Simulation summary

Calculations on Sn substituting for Al (site 1 of 2) in Sc9Al3O2 (space group P-3m1) (1 in 6) with r2SCAN meta-GGA yield a density of states N(E) averaged over approximately EF ± 0.4 eV of 0.861 states/eV per atom.